Q: What does DFT (r2SCAN) give for the molecular O$_2$ interstitial defect in a-InGaZnO$_4$ cooled at a rate of 270 K ps⁻¹ (charge 0, as a triplet O2 molecule, with O bonded to In at 2.60 Å, and O bonded to Zn at 2.37 Å) (remark: a learned potential made the glass)?
A: The O–O bond length is 1.221 Å, the highest harmonic wavenumber of the defect with the host atoms frozen is 1428 1/cm and the mean Bader atomic charge Q$_B$ of the specified O atoms is -0.11 e.

Task: estimate the DFT (r2SCAN) result for an interstitial O$_2$ molecule in amorphous In-Ga-Zn oxide (In:Ga:Zn = 1:2:1) (charge 0, as a triplet O2 molecule, with O bonded to no metal, and O bonded to Zn at 2.32 Å) (remark: a learned potential made the glass).
Answer: O–O bond length 1.221 Å, highest harmonic wavenumber of the defect with the host atoms frozen 1452 1/cm and mean Bader atomic charge Q$_B$ of the specified O atoms -0.11 e

Q: What does DFT (r2SCAN) give for interstitial O$_2$ in amorphous In-Zn-O (In:Zn = 1:2) (charge 0, as a triplet O2 molecule, with O bonded to no metal, and O bonded to Zn at 2.34 Å, Zn at 2.44 Å) (remark: a learned potential made the glass)?
A: The O–O bond length is 1.223 Å, the highest harmonic wavenumber of the defect with the host atoms frozen is 1438 1/cm and the mean Bader atomic charge Q$_B$ of the specified O atoms is -0.12 e.

Q: What does DFT (r2SCAN) give for interstitial O in a non-crystalline In-Ga-Zn mixed oxide (In:Ga:Zn = 1:3:2 by moles of metal) (charge 0, as a peroxide ion, with O bonded to Ga at 1.87 Å, Zn at 2.03 Å, and O bonded to Zn at 2.13 Å, In at 2.20 Å) (remark: a learned potential made the glass)?
A: The O–O bond length is 1.474 Å, the highest harmonic wavenumber of the defect with the host atoms frozen is 898 1/cm and the mean Bader atomic charge Q$_B$ of the specified O atoms is -0.69 e.

Q: What does DFT (r2SCAN) give for interstitial O$_2$ in amorphous In-Zn-O (In:Zn = 1:3) (charge 0, as a triplet O2 molecule, with O bonded to Zn at 2.23 Å, and O bonded to In at 2.48 Å) (remark: a learned potential made the glass)?
A: The O–O bond length is 1.232 Å, the highest harmonic wavenumber of the defect with the host atoms frozen is 1361 1/cm and the mean Bader atomic charge Q$_B$ of the specified O atoms is -0.15 e.

Q: What does DFT (r2SCAN) give for O interstitial in amorphous Ga-Zn-O (Ga:Zn = 1:5) (charge 0, as a peroxide ion, with O bonded to Ga at 1.93 Å, Zn at 2.03 Å, Zn at 2.18 Å, and O bonded to Zn at 2.07 Å, Ga at 2.25 Å) (remark: a learned potential made the glass)?
A: The O–O bond length is 1.488 Å, the highest harmonic wavenumber of the defect with the host atoms frozen is 854 1/cm and the mean Bader atomic charge Q$_B$ of the specified O atoms is -0.72 e.

Q: What does DFT (r2SCAN) give for a peroxo defect of charge +2 arising from hole self-trapping in noncrystalline In-Zn oxide (In:Zn molar ratio 2:1) (charge +2, as a peroxide ion, with O bonded to Zn at 1.97 Å, In at 2.46 Å, and O bonded to In at 2.27 Å, In at 2.37 Å, In at 2.48 Å) (remark: a learned potential made the glass)?
A: The O–O bond length is 1.495 Å, the highest harmonic wavenumber of the defect with the host atoms frozen is 836 1/cm and the mean Bader atomic charge Q$_B$ of the specified O atoms is -0.71 e.